orthorhombic Be4S3O [Amm2, No. 38] by HSE06 hybrid DFT (remark: doubtful: the cell and its end members may not have kept one structure) => energy of mixing from BeO and BeS in the P42/mnm structure 200.5 meV/atom